Computed values

orthorhombic Al₃CrMo₂Ge₃ (space group Fdd2) by r²SCAN => crystallographic density Dx 6.76 g/cc, E_compound − E_competing phases 22 meV atom⁻¹, crystal binding energy relative to isolated atoms 4.34 eV/atom, D(EF) 0.24 per eV per atom
orthorhombic Sr₂MgO₆S (space group Pca2₁) by r²SCAN => net spin moment 0.00 μB per atom
monoclinic SrSb₂ (space group P2₁/m) by r²SCANh => crystallographic density Dx 5.63 g/cc, E_compound − E_competing phases -1 meV atom⁻¹
triclinic WCrCoCaSe₆ (space group P1) by r²SCAN (remark: the magnetic order is undecided) => net spin moment 0.01 μB per atom
trigonal WTi₂Al₃La₄Ba₂O₁₈ (space group P3̄) by HSE => calculated bandgap energy 0.99 eV
rhombohedral Al₆Ge (space group R3̄) by r²SCAN => crystallographic density Dx 3.43 g/cc, E_compound − E_competing phases 91 meV atom⁻¹, crystal binding energy relative to isolated atoms 3.54 eV/atom, D(EF) 0.37 per eV per atom
tetragonal NiBaC (space group I4/mmm) by r²SCAN => crystallographic density Dx 5.38 g/cc, E_compound − E_competing phases 343 meV atom⁻¹, crystal binding energy relative to isolated atoms 4.55 eV/atom, D(EF) 0.52 per eV per atom
rhombohedral FeTlO₂ (space group R32) by r²SCAN+U => crystallographic density Dx 7.52 g/cc, E_compound − E_competing phases -20 meV atom⁻¹
tetragonal NiFe₃ (space group P4/mmm), (311)-oriented surface by r²SCAN => electron work function 4.18 eV
tetragonal Co₂YLuC₂ (space group P4₂/mcm) by r²SCAN => site magnetic moment (max.) 1.33 μ_B, μ_0M_s 0.00 T, absolute spin polarisation at the Fermi level 0.00 %, ferromagnetic stabilization energy relative to the lowest competing magnetic order -62 meV per magnetic atom
AlHfBO5 (space group P212121) by r²SCAN => enthalpy of formation -3.18 eV/atom
tetragonal MoBiSmO₅ (space group P4/m) by r²SCAN+rVV10 => crystallographic density Dx 7.88 g/cc, E_compound − E_competing phases 186 meV atom⁻¹
BaMnTaN3 (space group C2/c) by r²SCAN => enthalpy of formation -1.11 eV/atom
BaAuGaSe3 (space group P4cc) by r²SCAN => crystallographic density Dx 6.47 g/cc, E_compound − E_competing phases 12 meV atom⁻¹, crystal binding energy relative to isolated atoms 3.81 eV/atom
HfNbSi2 (space group P21/m) by r²SCAN => crystallographic density Dx 8.44 g/cc, E_compound − E_competing phases 81 meV atom⁻¹, crystal binding energy relative to isolated atoms 6.25 eV/atom, D(EF) 0.40 per eV per atom
orthorhombic Li₆SbN (space group Cmme) by r²SCAN+rVV10 => enthalpy of formation -0.53 eV/atom